## antiferrodistortive O$_3$SrTi, Vac$_{\mathrm{Ti}}$–F$_{\mathrm{O}}$ center, charge -3, on the O site with 2 Ti at 1.96 Å and 4 Sr at 2.67 to 2.85 Å, atom: F with 1 Ti at 2.03 Å and 4 Sr at 2.54 to 2.79 Å, part of the defect
PBEsol ΔSCF on r²SCAN geometries results
remark: such values missed their lab check, which had only other elements
core-level F 1s binding-energy shift (relative to F on O's site at charge +1): -0.80 eV

## dried amorphous SiO2, with strained, exposed Si and 1.4 free OH per nm², F atom (in C4F6; bonded to C; F-C 1.36 Å; one of 4 alike) of reacted hexafluorobutadiene (inserted into a surface Si-O bond), coverage 0.69 per nm²
HSE06 ΔSCF on r²SCAN+rVV10 geometries results
remark: not checked against measurements; one small patch, and a learned potential made the glass; the surface is metastable, as it has a lower form; other products may be lower
core-level F 1s binding-energy shift (relative to F bonded to C in gaseous C4F6, a weighted mean over 6 such atoms): -1.11 eV

## amorphous Si$_3$N$_4$ slab terminated by NH$_2$ (4.3 nm⁻²) and NH (4.3 nm⁻²), F atom (bonded to Si of the surface) of reacted hexafluorobutadiene (split into C4F5 (on N) and F (on Si)), adsorbate coverage of 0.86 per nm²
r²SCAN ΔSCF on r²SCAN+rVV10 geometries results
remark: not checked against measurements; one small patch, and a learned potential made the glass; the surface is metastable, as it has a lower form; other products may be lower
core-level F 1s binding-energy shift (relative to F bonded to C in gaseous C4F6, F-C 1.31 Å): -5.07 eV
initial-state part of the F 1s shift (relative to F bonded to C in gaseous C4F6, F-C 1.31 Å): -3.72 eV
final-state (screening) part of the F 1s shift (relative to F bonded to C in gaseous C4F6, F-C 1.31 Å): -1.35 eV

## a-Si$_2$N$_2$O terminated by NH$_2$ (1.7 nm⁻²), OH (3.4 nm⁻²) and NH (3.4 nm⁻²), F atom (bonded to W; one of 6 alike) of intact adsorbed WF6, adsorbate coverage of 0.85 per nm²
PBEsol ΔSCF on r²SCAN+rVV10 geometries results
remark: not checked against measurements; one small patch, and a learned potential made the glass; the surface is metastable, as it has a lower form; a bond of the surface opens; less sure, as electrons probably drifted into a level that the hole pulls down
core-level F 1s binding-energy shift (relative to F bonded to W in gaseous WF6): -3.84 eV